First-principles data

compound  symmetry  theory  unscreened free-carrier plasma energy ħω_p [eV]  minimum Drude plasma frequency over polarization directions [eV]  lowest plasmon frequency [eV]  fraction of incident sunlight absorbed by an opaque specimen [%]  daylight transmittance of a 10 nm film [%]  width of the hyperbolic frequency range [eV]
YNiSn  Pnma  r²SCAN  3.53  3.12  14.87  50  34  0.00